{"formula": "monoclinic Cd3ZnS4", "sg": "Cm", "xc": "DFT-LDA", "effective mass of electrons [m₀]": 0.11}
{"formula": "KRbSn2O3", "sg": "R-3m", "xc": "r²SCAN+D3(BJ)", "effective mass of electrons [m₀]": 0.26}
{"formula": "rhombohedral ScZnAlO4", "sg": "R3m", "xc": "GGA-PBEsol", "effective mass of electrons [m₀]": 0.31}
{"formula": "pyrochlore-type lanthanum zirconium oxide", "xc": "r2SCAN meta-GGA", "effective mass of electrons [m₀]": 1.09}
{"formula": "rhombohedral InGaS3", "sg": "R3c", "xc": "DFT-LDA", "remark": "doubtful: the gap is so narrow that the bands may be inverted", "effective mass of electrons [m₀]": 0.06}
{"formula": "trigonal Sn4TeS3Se4", "sg": "P3m1", "case": "ultrathin sheet, 2-layer", "xc": "r2SCAN meta-GGA", "effective mass of electrons [m₀]": 0.32}
{"formula": "Mg3ZnGe4O12", "sg": "C2", "xc": "GGA-PBE", "effective mass of electrons [m₀]": 0.32}
{"formula": "monoclinic CdMgZn2S3Se", "sg": "Cm", "xc": "r2SCAN meta-GGA", "effective mass of electrons [m₀]": 0.19}
{"formula": "monoclinic hafnium trisulphide", "sg": "P21/m", "case": "ultrathin sheet, 1-layer slab", "xc": "GLLB-SC", "effective mass of electrons [m₀]": 0.44}
{"formula": "trigonal In2GaAl3P5N", "sg": "P31m", "xc": "GGA-PBE", "effective mass of electrons [m₀]": 0.18}
{"formula": "cubic Cu4Br3Cl", "sg": "P-43m", "xc": "GFN1-xTB (tight binding)", "effective mass of electrons [m₀]": 0.34}
{"formula": "orthorhombic titanium orthosilicate", "sg": "Cmmm", "xc": "SCAN", "effective mass of electrons [m₀]": 0.90}
{"formula": "tetragonal CsKH2F4", "sg": "I422", "xc": "RPBE", "effective mass of electrons [m₀]": 0.56}
{"formula": "tetragonal CsK2RbI2Br2", "sg": "I-4m2", "xc": "GGA-PBE", "effective mass of electrons [m₀]": 0.38}
{"formula": "triclinic SbI3Cl2F6", "sg": "P-1", "xc": "DFT-LDA", "effective mass of electrons [m₀]": 1.77}
{"formula": "CsK3Cl4", "sg": "R-3m", "xc": "GGA-PBE", "effective mass of electrons [m₀]": 0.45}
{"formula": "CsRb7O4", "sg": "P-43m", "xc": "GGA-PBEsol", "effective mass of electrons [m₀]": 0.34}
{"formula": "monoclinic InAlN2", "sg": "Cm", "xc": "GGA-PBEsol", "effective mass of electrons [m₀]": 0.16}
{"formula": "2H-tin(IV) sulfide", "sg": "P-3m1", "case": "ultrathin sheet, 3-layer", "xc": "PBE+D3(BJ)", "effective mass of electrons [m₀]": 0.39}
{"formula": "monoclinic ScInGa2O6", "sg": "Cm", "xc": "RPBE", "effective mass of electrons [m₀]": 0.30}
{"formula": "tetragonal gold monoiodide", "sg": "P42/ncm", "case": "ultrathin sheet, 1-layer slab", "xc": "PBE+D3(BJ)", "remark": "doubtful", "effective mass of electrons [m₀]": 1.31}
{"formula": "trigonal In3Al3P3SbAs2", "sg": "P31m", "xc": "GGA-PBE", "effective mass of electrons [m₀]": 0.08}
{"formula": "Al2AsSb", "sg": "P3m1", "xc": "GGA-PBEsol", "remark": "doubtful: the gap is so narrow that the bands may be inverted", "effective mass of electrons [m₀]": 0.10}
{"formula": "monoclinic Ge5SSeTe3", "sg": "Cm", "xc": "GGA-PBE", "effective mass of electrons [m₀]": 0.19}
{"formula": "monoclinic CaY2Te2Se2", "sg": "P2/m", "xc": "GGA-PBEsol", "remark": "doubtful", "effective mass of electrons [m₀]": 0.33}
{"formula": "orthorhombic Pb2Ti2O5S", "sg": "Amm2", "xc": "GGA-PBE", "remark": "doubtful", "effective mass of electrons [m₀]": 1.02}
{"formula": "trigonal SnGe2SeTe2", "sg": "P3m1", "xc": "rSCAN", "effective mass of electrons [m₀]": 0.25}
{"formula": "orthorhombic scandium orthotantalate", "sg": "Cmc21", "xc": "GGA-PBEsol", "remark": "doubtful", "effective mass of electrons [m₀]": 2.02}
{"formula": "triclinic SnSeS", "sg": "P1", "case": "ultrathin sheet, 2-layer", "xc": "PBE+D3(BJ)", "remark": "doubtful", "effective mass of electrons [m₀]": 0.35}
{"formula": "monoclinic Ca4SnPbO8", "sg": "P2/m", "xc": "GGA-PBEsol", "effective mass of electrons [m₀]": 0.42}
{"formula": "monoclinic HfSSe", "sg": "Cm", "case": "ultrathin sheet, 2-layer", "xc": "PBE+D3(BJ)", "remark": "doubtful", "effective mass of electrons [m₀]": 0.38}
{"formula": "tetragonal Y2ScInN4", "sg": "I-4m2", "xc": "r2SCAN meta-GGA", "effective mass of electrons [m₀]": 0.35}